## gaseous N(OH)⁻, anion of: hydroxonitrogen
ωB97M-V//ωB97X-D3(BJ) results
remark: more diffuse functions might bind the anion more; the ion is at best metastable
spin multiplicity of the ground state: 2

## bare W(110) slab, O atom (bonded to C, and to W of the surface; accepting an H bond from O) of intact adsorbed hexafluoroacetylacetone (enol), coverage 0.88 × 10¹⁴ cm⁻²
RPBE ΔSCF on r2SCAN+rVV10 geometries results
remark: its lab check passed, but had no case like this
binding energy of the O 1s photoemission line (zero at the Fermi level, calibrated using one measured line): 531.17 eV

## reaction Cu(acac)2* → Cu(acac)* + acac* on Al-terminated θ-CuAl2(001) precovered with 3.8 CH3 per nm², 1.83 nm² cell, acac: acetylacetonate
optB88-vdW//rev-vdW-DF2 results
remark: the same calculation in rev-vdW-DF2 missed its lab check on clean surfaces' barriers; the barrier may be far too high, as the path may not begin at the reactant's lowest pose; the surface itself rearranges; the layer rearranges into a higher form than its reference, and a lower one may exist; the search may have missed a lower arrangement of the layer; an earlier saddle may be higher
transition-state energy referenced to the vapor-phase reactant: -4.38 eV

## non-crystalline In–Ga–Zn oxide with [In]:[Ga]:[Zn] = 2:3:1, O atom (of a hydroxyl; neighbours Ga at 1.91 Å (which has 4 O), Ga at 1.98 Å (5 O), In at 2.50 Å (6 O); H at 0.983 Å; 0.98 Å from the defect) at interstitial H (charge +1; as a hydroxyl; nearest metals Ga at 2.4 Å, Ga at 2.5 Å, Ga at 2.8 Å, Ga at 2.8 Å and In at 3.2 Å)
r2SCAN ΔSCF results
remark: a learned potential made the glass; without the cell's charged background, about 0.2 eV higher per unit of positive charge
EB(O 1s) − ⟨EB(O 1s, defect-free film)⟩: 2.07 eV

## Al(C2H5)Cp adsorbed on Al-terminated RuAl(100)
optB88-vdW//rev-vdW-DF2 results
remark: the same calculation in rev-vdW-DF2 missed its lab check
reaction energy of formation from solid aluminum, gaseous CH₄ and gaseous H₂: 5.97 eV

## Si(100)-(2×1), with one H on each dimer atom, band of the symmetric C-H stretch of CH2 bonded to C and N (one mode per cell) at the reacting site after the step Si-H* + Hf(NEtMe)4 → Si-Hf(NEtMe)3* + HNEtMe, 1.2 nm² cell
rev-vdW-DF2 results
remark: the product may have lower forms
mean bond length ⟨r⟩ of the stretching bonds: 1.116 Å

## amorphous In-Zn oxide (In:Zn = 1:1), O atom (neighbours Zn at 2.04 Å (which has 4 O), Zn at 2.07 Å (4 O), In at 2.15 Å (5 O), In at 2.21 Å (6 O); 2.74 Å from the defect) at an O vacancy (charge 0; the missing O was bonded to 2 In and 2 Zn; nearest metals Zn at 1.6 Å, In at 2.0 Å, Zn at 2.1 Å, In at 2.3 Å and Zn at 3.4 Å)
r2SCAN ΔSCF results
remark: not checked against measurements; a learned potential made the glass; it may ionize in a larger cell
EB(O 1s) − ⟨EB(O 1s, defect-free film)⟩: -0.15 eV

## the gas-phase dissociative electron attachment e⁻ + Ni(CO)3(thf) → Ni(CO)3⁻ + THF, thf: tetrahydrofuran
B2GP-PLYP-D3(BJ)//ωB97X-D3(BJ) results
remark: not checked against measurements; spin-contaminated
thermochemical reaction threshold ΔE(0 K): -0.10 eV

## non-crystalline In–Ga–Zn oxide with [In]:[Ga]:[Zn] = 3:1:2, O atom (bonded to 2 In and 2 Zn; 3.58 Å from the defect) at an O vacancy (charge +2; the missing O was bonded to 1 In, 1 Ga and 2 Zn; nearest metals Zn at 2.3 Å, In at 2.7 Å, Zn at 2.7 Å, Ga at 2.9 Å and Ga at 3.3 Å)
HSE06 on r2SCAN geometries results
remark: such values missed their lab check; a learned potential made the glass
C_Q (e²qQ/h) of ¹⁷O: -1.94 MHz

## gas-phase reaction RuO4 + SiF(OH)(OSiH3)2 → RuO3(OSiF(OSiH3)2)(OH), second reactant: a molecular model of a silanol beside a fluoride; surface modeled: silica
transition-state theory with Eckart tunneling on ωB97M-V//ωB97X-D3(BJ) results
remark: not checked against measurements
common logarithm of the high-pressure limiting rate coefficient in cm³ molecule⁻¹ s⁻¹ at 100 °C: -31.8
common logarithm of the high-pressure limiting rate coefficient in cm³ molecule⁻¹ s⁻¹ at 200 °C: -28.4
common logarithm of the high-pressure limiting rate coefficient in cm³ molecule⁻¹ s⁻¹ at 300 °C: -26.2
common logarithm of the high-pressure limiting rate coefficient in cm³ molecule⁻¹ s⁻¹ at 400 °C: -24.6

## β-Ga2O3 (C2/m) with Nb on 2.5% of the Ga sites (9.5×10²⁰ cm⁻³), periodic array of neutral dopants, site beside 6 O, at the undoped r2SCAN lattice, site symmetry m, no spin-orbit coupling
LAK on r2SCAN geometries results
remark: not checked against measurements; dopant states pin the Fermi level, so the carrier count is an estimate
calculated ⟨E⟩ − Ev of the majority-spin impurity band in the bandgap: 3.07 eV
calculated lowest energy of the dopant-induced majority-spin band in the gap, referenced to the top of the valence band: 3.06 eV
calculated in-gap impurity band (IB) upper edge for majority spin (VBM = 0): 3.07 eV
occupancy of the majority-spin in-gap impurity band: 100 %
Nb character of the majority-spin in-gap impurity band: 80 %
weight of the majority-spin in-gap impurity band on the neighbors of Nb: 9 %

## indium gallium oxide (amorphous, 3 In per 1 Ga), quenched, defect-free, sample ID 1
LAK ΔSCF on r2SCAN geometries results
remark: such values missed their lab check; a learned potential made the glass
Δ(ΔBE) vs. crystalline In₂O₃ (mean O 1s BE minus mean In 3d BE): 0.00 eV
change in the average O 1s − Ga 2p binding energy difference relative to crystalline β-Ga₂O₃: -0.46 eV

## bare TiN(100), C atom (in C5H2F5O2; bonded to 3 F and C) of reacted hexafluoroacetylacetone (enol) (split into C5H2F5O2 (on Ti) and F (on Ti)), coverage 0.86 per nm²
r2SCAN ΔSCF on r2SCAN+rVV10 geometries results
remark: not checked against measurements; other products may be lower
core-level C 1s binding-energy shift (relative to C bonded to 3 F and C in gaseous Hhfac, 1.32, 1.34, 1.35 and 1.54 Å from its heavy neighbours, after adding the adsorbate-free surface's work function): -3.80 eV
initial-state part of the C 1s shift (relative to C bonded to 3 F and C in gaseous Hhfac, 1.32, 1.34, 1.35 and 1.54 Å from its heavy neighbours, after adding the adsorbate-free surface's work function): -1.12 eV
final-state (screening) part of the C 1s shift (relative to C bonded to 3 F and C in gaseous Hhfac, 1.32, 1.34, 1.35 and 1.54 Å from its heavy neighbours, after adding the adsorbate-free surface's work function): -2.68 eV

## anatase TiO2 with 5 Sn for Ti in 8 formula units, one quasi-random cell, stress-free, space group P2, the ideal anatase cell's axes a ≤ b, single domain at 0 K and fixed strain
LDA results
remark: the same calculation in r2SCAN+rVV10 missed its lab check
directionally averaged static relative permittivity εr: 14.5
εa(0): 15.5
static εr along b: 15.5
static dielectric constant along c: 12.5

## gaseous Fe(C4H6)(CO), name: (butadiene)(carbonyl)iron
ωB97X-D3(BJ) results
distance from the Fe centre to the nearest ligand C atom: 1.805 Å
longest centre–ligand distance r_max(Fe–C): 2.101 Å
C-Fe-C4H6 angle: 145 degrees

## gas-phase reaction Fe(tfac)2 → Fe(tfac) + tfac, tfac: trifluoroacetylacetonato
ωB97M-V//PBE0-D3(BJ) results
remark: not checked against measurements; a ground state's spin is unsure
bond dissociation enthalpy (BDE) at 298 K: 482.3 kJ/mol
reaction Gibbs free energy at 298 K and 1 bar: 420 kJ/mol
reaction Gibbs free energy at 500 K and 1 bar: 375 kJ/mol
reaction Gibbs free energy at 700 K and 1 bar: 331 kJ/mol